Computed values

| formula | case | functional | remark | result |
|---|---|---|---|---|
| hydroxylated (0001) surface of α-Al2O3 with OH coverages of 5.1 nm⁻² (terminal) and 5.1 nm⁻² (bridging) | surface Al atom (bonded to 4 O, and to O of the adsorbate; 1.6 Å below the adsorbate-free surface's top heavy atom) beside intact adsorbed acetic acid, θ = 0.73 nm⁻² | HSE06 ΔSCF on r2SCAN+rVV10 geometries | its calibration, in a metal, may not carry over; a bond of the surface opens | binding energy Eb of the aluminum 2p3/2 level with respect to the vacuum level of the surface without adsorbates (calibrated to one measured line) 80.53 eV |
| bare Al(111) slab | surface Al atom (bonded to 9 Al, and to N of the adsorbate; level with the adsorbate-free surface's top heavy atom; one of 3 alike) beside the adsorbed product of the step NH2* → NH* + H* (earlier: NH2 is adsorbed alone), θ = 0.91 nm⁻² | r2SCAN ΔSCF on r2SCAN+rVV10 geometries | its lab check passed, but had no case like this; the product may have lower forms | BE(Al 2p3/2) relative to the Fermi edge with single-line experimental calibration 72.91 eV; ΔBE(Al 2p3/2) vs. the substrate peak 0.26 eV; Al 2p3/2 initial-state shift vs. the substrate line 0.18 eV; final-state term of ΔEB(Al 2p3/2) relative to the substrate peak 0.08 eV |
| bare AlN(10-10) | surface Al atom (bonded to 3 N, and to O of the adsorbate; level with the adsorbate-free surface's top heavy atom; Al-N 1.78 to 1.90 Å, Al-adsorbate O 1.87 Å; one of 2 alike) beside reacted dicobalt hexacarbonyl tert-butylacetylene (rearranged), coverage 0.59 per nm² | r2SCAN ΔSCF on r2SCAN+rVV10 geometries | its lab check passed, but had no case like this; its calibration, in a metal, may not carry over; other products may be lower | binding energy Eb of the aluminum 2p3/2 level with respect to the vacuum level of the surface without adsorbates (calibrated to one measured line) 77.81 eV |